{"compound": "zinc-containing Σ = 3 (111)[1-10] symmetrical tilt (coherent twin) boundary in face-centred cubic Rh", "system": "substituting for Rh, 1.33 solute atoms per nm²", "method": "LAK + Landauer transport", "remark": "the same calculation in r2SCAN missed its lab check on pure metals' clean boundaries; may not be converged", "impurity-induced excess boundary resistance (resistance × area) [fΩ m²]": 0.0744, "Sharvin-corrected specific resistance [fΩ m²]": 0.142, "mean electron reflectance [%]": 24.1, "G/A (Landauer) [×10¹⁵ S/m²]": 1.700}
{"compound": "Cu at the Σ9 (221)[1-10] symmetric tilt grain boundary in fcc Ir", "system": "substituting for Ir, 4.51 solute atoms per nm²", "method": "LAK + Landauer transport", "remark": "the same calculation in r2SCAN missed its lab check on pure metals' clean boundaries; may not be converged", "impurity-induced excess boundary resistance (resistance × area) [fΩ m²]": 0.1, "Sharvin-corrected specific resistance [fΩ m²]": 0.775, "mean electron reflectance [%]": 59.9, "G/A (Landauer) [×10¹⁵ S/m²]": 0.7728}
{"compound": "Sc at the (310)[001] Σ5 STGB of bcc Mo", "system": "substituting for Mo, 3.19 solute atoms per nm²", "method": "r2SCAN + Landauer transport", "remark": "this method missed its lab check on pure metals' clean boundaries; may not be converged", "impurity-induced excess boundary resistance (resistance × area) [fΩ m²]": 0.329, "Sharvin-corrected specific resistance [fΩ m²]": 0.997, "mean electron reflectance [%]": 55.0, "G/A (Landauer) [×10¹⁵ S/m²]": 0.5521}
{"compound": "tantalum substituting for Al at the (211) twin boundary in θ-CuAl2", "system": "1.36 solute atoms per nm²", "method": "r2SCAN + Landauer transport", "remark": "this method missed its lab check on pure metals' clean boundaries; may include another fault beside the boundary; may not be converged", "impurity-induced excess boundary resistance (resistance × area) [fΩ m²]": 0.128, "Sharvin-corrected specific resistance [fΩ m²]": 1.04, "mean electron reflectance [%]": 49.8, "G/A (Landauer) [×10¹⁵ S/m²]": 0.4781}